rev-vdW-DF2 gives CC(O)CC(C)O_ads on molybdenum (321) a nearest surface Mo distance from adsorbate C of 1.96 Å, a nearest surface Mo distance from adsorbate O of 2.13 Å, a longest C-C bond length in the adsorbate of 1.46 Å and a d$_{max}$(C-O) within the adsorbate of 1.40 Å.